Calculated properties

formula; symmetry; system; functional; remark; surface energy γ [J m⁻²]; expt.
Hf2SiSn; #11; (010)-oriented surface, d_slab = 3.9 Å; PBE; doubtful: it includes the strain energy of another functional's geometry; 1.41; -
hexagonal GeO2; -; (0001)-oriented surface, d_slab = 9.4 Å; PBEsol; doubtful: it includes the strain energy of another functional's geometry; 1.08; -
MgZn2Se3; #44; (010)-oriented surface, d_slab = 18.3 Å; PBEsol; -; 0.41; -
Ga4AlBi5; #44; (100)-oriented surface, d_slab = 9.0 Å; PBE; doubtful: it includes the strain energy of another functional's geometry; 0.31; -
α-LiGaO2; R-3m; (11-20) surface, 4.4 Å film; PBE; doubtful: it includes the strain energy of another functional's geometry; 1.52; -
rock-salt CaO; Fm-3m; (110) surface, 6.8 Å film; PBE+D3(BJ); doubtful: it includes the strain energy of another functional's geometry; 1.75; CaO (Fm-3m): mean surface energy 1.31 J/m² (298 K, surface enthalpy)
MoGeSi; #31; (100)-oriented surface, d_slab = 6.8 Å; PBE; -; 1.94; -
CoNiGe2; Pmn21; (010) surface, 21.3 Å film; RPBE; doubtful: it includes the strain energy of another functional's geometry; 1.85; -
CoPtAl2; #4; (001)-oriented surface, d_slab = 4.7 Å; PBEsol; -; 1.97; -
Nb2O5; #59; (010)-oriented surface, d_slab = 19.5 Å; r2SCAN; -; 0.79; -
Cs2HF; #166; (11-20)-oriented surface, d_slab = 6.5 Å; SevenNet-0+D3(BJ) (machine-learned potential); -; 0.30; -
stishovite (SiO2); #136; (110)-oriented surface, d_slab = 12.0 Å; PBE; -; 1.04; SiO2 (phase not stated): mean surface energy 0.307 J/m² (silica)